First-principles data

formula; space group; theory; remark; formation energy from the elements [eV per atom]
C2NbW2; R-3m, #166; OFR2; -; -0.28
GaInNSb; Pmn21, #31; PBEsol+D3(BJ); doubtful: it includes the strain energy of another functional's geometry; 0.06
RhPt3; Pmmm; DFT (LDA); doubtful: it includes the strain energy of another functional's geometry; 0.01
Ge2SiTi3Zn6; C2/m, #12; BEEF-vdW; -; -0.26
Al5AsSb4; R3m, #160; hybrid DFT (HSE06); -; -0.33
Ag2CdS4Ti; I-4, #82; MACE-MPA-0 (machine-learned potential); -; -0.65
MoW3; Pmm2, #25; DFT-PBEsol; -; 0.09
YAuSi; P-6m2; DFT-PBEsol; -; -0.90
RhRuSnZn; F-43m, #216; optB88-vdW; -; -0.12
GaAl2BN4; Pm; DFT (LDA); -; -1.27
N5Nb2TaTi2; P3m1, #156; hybrid DFT (HSE06); doubtful: it includes the strain energy of another functional's geometry; -1.36
Ag5CuLa4Pt2; Fmm2, #42; WC; doubtful: it includes the strain energy of another functional's geometry; -0.42
Ba2O6YZr; C2/m, #12; hybrid DFT (HSE06); -; -3.03
monoclinic C5V6; C2/m, #12; r2SCAN+SOC; -; -0.71
F4In2Sn; I4/mmm, #139; DFT (LDA); -; -2.07
N2TaV; P-6, #174; DFT (r2SCAN); -; -1.28